According to HSE06, Sn on Si's site next to interstitial Li in alpha-quartz SiO2 (P3221) (in its lowest form at each charge) (remark: not checked against measurements) has a relaxation volume of the defect with charge 0 of 36.1 Å³.

According to HSE06, As on B's site next to Be on B's site in cubic BAs (F-43m) (in its lowest form at each charge) (remark: not checked against measurements) has a trace of the relaxation volume tensor for q = +1, E_F at the VBM of 21.8 Å³, a V_rel (q = +1, E_F = CBM) of 20.7 Å³, a lower bound over defect orientations of the formation energy change per unit tensile biaxial strain in the (001) plane, charge +1, Fermi level at VBM of -307 meV/%, an upper bound over defect orientations of the formation energy change per unit tensile biaxial strain in the (001) plane, charge +1, Fermi level at VBM of -292 meV/%, a strain derivative of the defect formation energy for uniaxial stress along [110] (tensile strain positive), charge state +1, E_F at the VBM, minimum over defect orientations of -153 meV/% and a formation energy change per unit tensile strain under [110] uniaxial stress, highest value over orientations, q = +1, E_F at the valence band maximum of -135 meV/%.

At the HSE06 level, La_{Hf}-Y_{Hf} in ferroelectric orthorhombic hafnium(IV) oxide (in its lowest form at each charge) (remark: not checked against measurements) shows a relaxation volume of the defect with charge 0 of 20.3 Å³, a rate of change of formation energy with (001) in-plane biaxial tensile strain at charge 0 of -341 meV/% and a strain derivative of the defect formation energy under uniaxial tension along [100], charge state 0 of -109 meV/%.

At the DD-r²SCAN level, Cd on Ga's site next to Mg on Ga's site in zinc-blende GaP (F-43m) (in its lowest form at each charge) (remark: not checked against measurements) shows a relaxation volume of the defect with charge 0 of 15.9 Å³, a minimum dE_f/dε over defect orientations for biaxial tensile strain in the (001) plane, charge state 0 of -137 meV/%, a maximum dE_f/dε over defect orientations for biaxial tensile strain in the (001) plane, charge state 0 of -34 meV/%, a strain sensitivity of the defect formation energy under [110] uniaxial tensile stress, signed minimum over orientations (q = 0) of -95 meV/% and a strain derivative of the defect formation energy for uniaxial stress along [110] (tensile strain positive), charge state 0, maximum over defect orientations of 62 meV/%.